r2SCAN gives Cu7GeO8 (Cm) a density of states within about 0.4 eV of the Fermi level of 0.525 states/eV per atom. vdW-DF-cx predicts that RuPtNi6Si8 (Pm) has a density of states within about 0.4 eV of the Fermi level of 0.307 states/eV per atom. r2SCAN predicts that CoRu3Si8 (Pm-3m, No. 221) has a density of states within about 0.4 eV of the Fermi level of 0.459 states/eV per atom. LDA gives TiPt3SSe7 (Pm, No. 6) (uniaxially strained by +2.4% along [010], zero transverse strain) a density of states within about 0.4 eV of the Fermi level of 0.244 states/eV per atom. PBEsol gives TiRuPt2Si8 (Cmmm) (at 12 GPa) a density of states within about 0.4 eV of the Fermi level of 0.333 states/eV per atom. PBE gives Nb5P6 (P63/mcm) (+0.75% biaxial strain in the (0001) plane) a density of states within about 0.4 eV of the Fermi level of 0.456 states/eV per atom. r2SCAN gives HfW2TiO8 (P2/m) (+2.4% biaxial strain in the (001) plane, other dimensions held) a density of states within about 0.4 eV of the Fermi level of 0.571 states/eV per atom, an energy relative to the unstrained cell of 20.38 meV/atom and a mean in-plane stress, positive in tension of 11.51 GPa. LDA gives TaWMo2S8 (Pmm2, No. 25) (uniaxially strained by +1.6% along [001], zero transverse strain) a density of states within about 0.4 eV of the Fermi level of 0.219 states/eV per atom. LDA predicts that MgZn2-type ZrOs2 has a density of states within about 0.4 eV of the Fermi level of 0.906 states/eV per atom. LDA predicts that NbW2MoSi8 (P2/m, No. 10) has a density of states within about 0.4 eV of the Fermi level of 0.237 states/eV per atom. PBEsol gives Ti5MoIr6 (Pm) (+1.5% biaxial strain in the (010) plane) a density of states within about 0.4 eV of the Fermi level of 0.727 states/eV per atom, an energy relative to the unstrained cell of 7.551 meV/atom and a mean in-plane stress, positive in tension of 5.289 GPa. PBEsol predicts that MnFePtPd (Pmmm) (at 10 GPa) has a density of states within about 0.4 eV of the Fermi level of 0.811 states/eV per atom and a largest spin moment on one atom of 3.273 μB. PBEsol predicts that CdNi2O4 (Fd-3m, No. 227) (under biaxial strain of -1.5% in the (110) plane) has a density of states within about 0.4 eV of the Fermi level of 0.545 states/eV per atom, a spin polarisation near the Fermi level of 68.85 %, a largest spin moment on one atom of 0.730 μB, an energy relative to the unstrained cell of 3.305 meV/atom and a mean in-plane stress, positive in tension of -3.130 GPa. r2SCAN gives NbW3S8 (Pmm2, No. 25) (lattice fixed to that of NbW3Se8) a density of states within about 0.4 eV of the Fermi level of 0.240 states/eV per atom. LDA predicts that ordered NbW0.5Mo0.5S4 (Pmm2, No. 25) (uniaxially strained by +3% along [100], zero transverse strain) (remark: doubtful) has a density of states within about 0.4 eV of the Fermi level of 0.438 states/eV per atom. PBEsol predicts that Ti5Cr2N7 (C2/m, No. 12) (C2/m chemical order, 48% hetero-pairs) has a density of states within about 0.4 eV of the Fermi level of 0.404 states/eV per atom, a spin polarisation near the Fermi level of -18.89 %, a largest spin moment on one atom of 1.703 μB and an energy relative to the C2/m order with 38% unlike pairs of -5.635 meV/atom.